First-principles data

r2SCAN meta-GGA predicts that BFe2SiTi [No. 63] has a ΔEf of -0.23 eV per atom.

r2SCAN meta-GGA predicts that CdO4S [No. 121] has a bulk modulus K of 93 GPa.

r2SCAN meta-GGA gives the sodium gold antimonide Na2AuSb [No. 63] a ΔEf of -0.55 eV per atom.

DFT (PBE) predicts that the titanium tungsten carbide Ti2WC3 [No. 164] has a ΔEf of -0.57 eV per atom.